First-principles data

Calculations on S migration by the vacancy mechanism in wurtzite GaN (P63mc) (path: the lowest for long-range travel within one plane, on N's site, paired with a vacancy of N, charge +2) with DFT-HSE06 (remark: the pair may not be bound; a rival form or path lies close; not checked against measurements) yield a minimum eigenvalue of ΔPij = Pij(saddle) − ⟨Pij(ground state)⟩, averaged over orientations, P being the elastic dipole tensor (positive for expansion) of -3.4 eV, a middle eigenvalue of ΔP = P_saddle − ⟨P_ground state⟩, with ⟨ ⟩ the average over orientations (positive for lattice expansion) of 0.4 eV and a highest principal value of the activation elastic dipole tensor (saddle point minus orientation-averaged ground state, positive for expansion) of 13.6 eV.
With DFT-PBEsol, we obtain for interstitial vanadium diffusion in cubic diamond (C) (path: the lowest for long-range travel, charge 0) (remark: a rival form or path lies close; the same calculation in r2SCAN missed its lab check) a minimum eigenvalue of ΔPij = Pij(saddle) − ⟨Pij(ground state)⟩, averaged over orientations, P being the elastic dipole tensor (positive for expansion) of -42.5 eV, a middle eigenvalue of ΔP = P_saddle − ⟨P_ground state⟩, with ⟨ ⟩ the average over orientations (positive for lattice expansion) of 22.9 eV and a highest principal value of the activation elastic dipole tensor (saddle point minus orientation-averaged ground state, positive for expansion) of 22.9 eV.
Calculations on Ag_i migration in polar orthorhombic HfO2 (Pca21) (path: the lowest for long-range travel along one line, charge +1) with DFT-r2SCAN (remark: a rival form or path lies close; not checked against measurements) yield a minimum eigenvalue of ΔPij = Pij(saddle) − ⟨Pij(ground state)⟩, averaged over orientations, P being the elastic dipole tensor (positive for expansion) of -7.4 eV, a middle eigenvalue of ΔP = P_saddle − ⟨P_ground state⟩, with ⟨ ⟩ the average over orientations (positive for lattice expansion) of 2.5 eV and a highest principal value of the activation elastic dipole tensor (saddle point minus orientation-averaged ground state, positive for expansion) of 17.1 eV.
Calculations on Fe_i migration in Si (path: the lowest for long-range travel, charge 0) with DFT-HSE06 (remark: the same calculation in r2SCAN missed its lab check) yield a minimum eigenvalue of ΔPij = Pij(saddle) − ⟨Pij(ground state)⟩, averaged over orientations, P being the elastic dipole tensor (positive for expansion) of 2.3 eV, a middle eigenvalue of ΔP = P_saddle − ⟨P_ground state⟩, with ⟨ ⟩ the average over orientations (positive for lattice expansion) of 4.1 eV and a highest principal value of the activation elastic dipole tensor (saddle point minus orientation-averaged ground state, positive for expansion) of 4.3 eV.
Calculations on P migration by the interstitial mechanism in 4H-SiC (P63mc) (path: the lowest for long-range travel within one plane, charge -1) with DFT-HSE06 (remark: a rival form or path lies close; not checked against measurements) yield a minimum eigenvalue of ΔPij = Pij(saddle) − ⟨Pij(ground state)⟩, averaged over orientations, P being the elastic dipole tensor (positive for expansion) of -16.3 eV, a middle eigenvalue of ΔP = P_saddle − ⟨P_ground state⟩, with ⟨ ⟩ the average over orientations (positive for lattice expansion) of -5.8 eV and a highest principal value of the activation elastic dipole tensor (saddle point minus orientation-averaged ground state, positive for expansion) of 6.3 eV.
With DFT-PBEsol, we obtain for Co_i migration in alpha-Al2O3 (path: the lowest for long-range travel within one plane, charge +1) (remark: the supercell may bias an open shell's anisotropy; not checked against measurements) a minimum eigenvalue of ΔPij = Pij(saddle) − ⟨Pij(ground state)⟩, averaged over orientations, P being the elastic dipole tensor (positive for expansion) of 2.9 eV, a middle eigenvalue of ΔP = P_saddle − ⟨P_ground state⟩, with ⟨ ⟩ the average over orientations (positive for lattice expansion) of 6.4 eV and a highest principal value of the activation elastic dipole tensor (saddle point minus orientation-averaged ground state, positive for expansion) of 14.8 eV.
Calculations on K migration by the interstitial mechanism in HfZrO4 (Pc) (an ordered alloy, path: the lowest for long-range travel along one line, charge +1) with DFT-PBEsol (remark: a rival form or path lies close; not checked against measurements) yield a minimum eigenvalue of ΔPij = Pij(saddle) − ⟨Pij(ground state)⟩, averaged over orientations, P being the elastic dipole tensor (positive for expansion) of -16.0 eV, a middle eigenvalue of ΔP = P_saddle − ⟨P_ground state⟩, with ⟨ ⟩ the average over orientations (positive for lattice expansion) of 7.4 eV and a highest principal value of the activation elastic dipole tensor (saddle point minus orientation-averaged ground state, positive for expansion) of 16.3 eV.
Calculations on diffusion of the As_N-V_N complex in AlN (path: the lowest for long-range travel within one plane, charge +1) with DFT-r2SCAN (remark: a rival form or path lies close; not checked against measurements) yield a minimum eigenvalue of ΔPij = Pij(saddle) − ⟨Pij(ground state)⟩, averaged over orientations, P being the elastic dipole tensor (positive for expansion) of -2.1 eV, a middle eigenvalue of ΔP = P_saddle − ⟨P_ground state⟩, with ⟨ ⟩ the average over orientations (positive for lattice expansion) of 1.7 eV and a highest principal value of the activation elastic dipole tensor (saddle point minus orientation-averaged ground state, positive for expansion) of 18.9 eV.
With DFT-r2SCAN, we obtain for Mn migration by the interstitial mechanism in β-Ga2O3 (C2/m) (path: the lowest for long-range travel along one line, charge +3) (remark: a rival form or path lies close; the supercell may bias an open shell's anisotropy; not checked against measurements) a minimum eigenvalue of ΔPij = Pij(saddle) − ⟨Pij(ground state)⟩, averaged over orientations, P being the elastic dipole tensor (positive for expansion) of -4.7 eV, a middle eigenvalue of ΔP = P_saddle − ⟨P_ground state⟩, with ⟨ ⟩ the average over orientations (positive for lattice expansion) of -2.1 eV and a highest principal value of the activation elastic dipole tensor (saddle point minus orientation-averaged ground state, positive for expansion) of 2.8 eV.